With r2SCAN, we obtain for wurtzite-type Al<sub>0.67</sub>Sc<sub>0.33</sub>N with yttrium substituted on 8.33% of the cation sites ((0001) film at 0% biaxial strain, one quasi-random Al28Sc16Y4N48 cell) (remark: not checked against measurements) a stiffened longitudinal acoustic velocity along c of 8.32 km/s.

Calculations on a Ta-for-Al substitution (Ta<sub>Al</sub>) in cubic aluminium phosphide with DD-RSH-CAM yield a ZPL for capture of a valence-band hole (initial charge state 0) of 1.39 eV, a relaxation energy E<sub>rel</sub> (hole capture, initial charge 0) of 0.19 eV, a ⟨ħω⟩ (h⁺ capture, initial q = 0) of 45 meV, a lower bound to the Huang-Rhys S factor for hole capture at a centre in charge state 0 of 4.2, a classical barrier ΔE<sub>b</sub> for non-radiative hole capture in the 0 charge state of 1.90 eV and a vertical emission energy for radiative hole capture by the 0 state of 1.20 eV.